- NpP2S6 (P4_2/m, #84): r2SCAN+rVV10 mean Bader effective charge QB of Np 2.07 e, mean Bader effective charge QB of P 1.38 e, mean Bader effective charge QB of S -0.80 e
- C5H9N2O8Y (C2221): r2SCAN+rVV10 mean Bader effective charge QB of N -1.34 e, mean Bader effective charge QB of H 0.28 e, mean Bader effective charge QB of Y 2.37 e, mean Bader effective charge QB of C 1.64 e, mean Bader effective charge QB of O -1.30 e
- ScRuPtGa (F-43m, #216): r²SCAN mean Bader effective charge QB of Sc 1.58 e, mean Bader effective charge QB of Ru -0.69 e, mean Bader effective charge QB of Pt -1.37 e, mean Bader effective charge QB of Ga 0.48 e
- K2Cd2PuTe4 (C2/m): r2SCAN+rVV10 mean Bader effective charge QB of K 0.81 e, mean Bader effective charge QB of Cd 0.47 e, mean Bader effective charge QB of Pu 1.39 e, mean Bader effective charge QB of Te -0.99 e
- C10H18CaCl2N2O4 (P2_1/c, #14): r2SCAN+rVV10 mean Bader effective charge QB of Ca 1.66 e, mean Bader effective charge QB of C 0.46 e, mean Bader effective charge QB of O -1.31 e, mean Bader effective charge QB of N -1.07 e, mean Bader effective charge QB of H 0.15 e, mean Bader effective charge QB of Cl -0.79 e
- TiW2Si6 (C222): r²SCAN mean Bader effective charge QB of Ti 1.24 e, mean Bader effective charge QB of W 0.17 e, mean Bader effective charge QB of Si -0.27 e
- Sr2AgF6 (P-1, #2): r²SCAN mean Bader effective charge QB of Ag 1.27 e, mean Bader effective charge QB of Sr 1.72 e, mean Bader effective charge QB of F -0.79 e
- Hf4C3N (Pm-3m, #221): r²SCAN mean Bader effective charge QB of Hf 2.08 e, mean Bader effective charge QB of C -2.13 e, mean Bader effective charge QB of N -1.93 e
- AgCu6VMo5O24 (P1, #1): r2SCAN+U mean Bader effective charge QB of Ag 0.81 e, mean Bader effective charge QB of Cu 1.34 e, mean Bader effective charge QB of V 2.28 e, mean Bader effective charge QB of Mo 2.78 e, mean Bader effective charge QB of O -1.04 e
- Y3PtGe3 (C2/m): r²SCAN mean Bader effective charge QB of Y 1.62 e, mean Bader effective charge QB of Pt -1.52 e, mean Bader effective charge QB of Ge -1.11 e
- ZrRhPdIn (F-43m, #216): r²SCAN mean Bader effective charge QB of Zr 1.71 e, mean Bader effective charge QB of Rh -1.16 e, mean Bader effective charge QB of Pd -0.92 e, mean Bader effective charge QB of In 0.36 e
- Sc5Co4In (P4/mmm): r²SCAN mean Bader effective charge QB of Sc 1.42 e, mean Bader effective charge QB of Co -1.50 e, mean Bader effective charge QB of In -1.07 e
- Y6SnS5 (C2/m, #12): r²SCAN mean Bader effective charge QB of Y 1.74 e, mean Bader effective charge QB of Sn -2.00 e, mean Bader effective charge QB of S -1.68 e
- Cs3Nb2S11 (P2_1/c, #14): r2SCAN+rVV10 mean Bader effective charge QB of Cs 0.84 e, mean Bader effective charge QB of Nb 1.94 e, mean Bader effective charge QB of S -0.58 e
- CsRb2I3 (P-3m1, #164): r2SCAN+rVV10 mean Bader effective charge QB of Cs 0.81 e, mean Bader effective charge QB of Rb 0.83 e, mean Bader effective charge QB of I -0.82 e
- C10H7F3N2O2S (P-1, #2): r2SCAN+rVV10 mean Bader effective charge QB of C 0.26 e, mean Bader effective charge QB of H 0.12 e, mean Bader effective charge QB of O -1.38 e, mean Bader effective charge QB of N -1.00 e, mean Bader effective charge QB of S 3.29 e, mean Bader effective charge QB of F -0.68 e
- C24H28Nd2O26 (P-1, #2): r2SCAN+rVV10 mean Bader effective charge QB of Nd 2.35 e, mean Bader effective charge QB of H 0.52 e, mean Bader effective charge QB of C 0.56 e, mean Bader effective charge QB of O -1.26 e
- SrNiGe2 (Cmcm, #63): r²SCAN mean Bader effective charge QB of Sr 1.36 e, mean Bader effective charge QB of Ni -0.42 e, mean Bader effective charge QB of Ge -0.47 e
- Ta5Mo4Au (P4/mmm, #123): r²SCAN mean Bader effective charge QB of Ta 0.71 e, mean Bader effective charge QB of Mo -0.56 e, mean Bader effective charge QB of Au -1.33 e
- Mg5Ti (Pmma, #51): r²SCAN mean Bader effective charge QB of Mg 0.30 e, mean Bader effective charge QB of Ti -1.48 e
- Sc3MnGa3Ge2 (P-62m, #189): r²SCAN mean Bader effective charge QB of Sc 1.49 e, mean Bader effective charge QB of Mn -0.30 e, mean Bader effective charge QB of Ga -0.39 e, mean Bader effective charge QB of Ge -1.50 e
- PtAg3 (C2/m): r²SCAN mean Bader effective charge QB of Pt -0.42 e, mean Bader effective charge QB of Ag 0.14 e
- Gd3Al2 (P4_2/mnm, #136): r²SCAN mean Bader effective charge QB of Gd 0.88 e, mean Bader effective charge QB of Al -1.32 e
- Y3Cu8In (R3m): r²SCAN mean Bader effective charge QB of Y 1.54 e, mean Bader effective charge QB of Cu -0.56 e, mean Bader effective charge QB of In -0.18 e